Compound, Space group, Theory, Result
Zr2N, P42/mnm, DFT (PBEsol), bulk modulus 188 GPa
Ni3Ag4O8, #12, r2SCAN+U+rVV10, mean atomic volume 11.4 Å³/atom
Hf3O3N2, #63, r2SCANh, heat of formation -2.99 eV atom⁻¹
ZnNi3, #221, "r2SCAN, quasi-harmonic to first order", "r²SCAN orientation-averaged coefficient of linear thermal expansion at 300 K 12.4 ppm/°C; mean linear CTE (300–1000 K, r2SCAN) 13.2 ppm/°C; average Grüneisen parameter at 300 K (r2SCAN) 1.96; (∂P/∂T)_V at 300 K (r2SCAN) 6.96 MPa/K"